DFT results

crystal; symmetry; theory; remark; conduction-band effective mass [m_0]
Ag2B2Te3Se; C2; DFT (PBEsol); -; 0.22
CaAlPO; P63mc; DFT (PBEsol); -; 0.34
AlGa3P2AsSb; Pmm2; SCAN; doubtful; 0.18
Cs3RbPb4I12; Pm; DFT (PBEsol); -; 0.49
AuPS2; Pm; BEEF-vdW; -; 0.41
LiHfNO; Pmmn; BLYP; -; 0.64
In4SeS5; Cm; HSE06+D3(BJ); doubtful; 0.38
CaSnO2S; P4mm; DFT (PBEsol); -; 0.16